First-principles data

According to a collision-limit estimate on ωB97M-V//PBE0-D3(BJ), the gas-phase reaction RhCp(vtms)(CO) → RhCp(CO) + SiMe3(vinyl) (vtms: vinyltrimethylsilane) (remark: not checked against measurements; a ground state's spin is unsure) has a log10 of the upper limit to the high-pressure-limit rate constant (s⁻¹) at 200 °C of -1.0, a log10 of the upper limit to the high-pressure-limit rate constant (s⁻¹) at 300 °C of 2.8 and a log10 of the upper limit to the high-pressure-limit rate constant (s⁻¹) at 400 °C of 5.4.
At the a collision-limit estimate on CCSD(T)//PBE0-D3(BJ) level, the gas-phase reaction ZrCl3(NEt2) → ZrCl3 + NEt2 (remark: not checked against measurements) shows a log10 of the upper limit to the high-pressure-limit rate constant (s⁻¹) at 200 °C of -23.3, a log10 of the upper limit to the high-pressure-limit rate constant (s⁻¹) at 300 °C of -15.9 and a log10 of the upper limit to the high-pressure-limit rate constant (s⁻¹) at 400 °C of -10.7.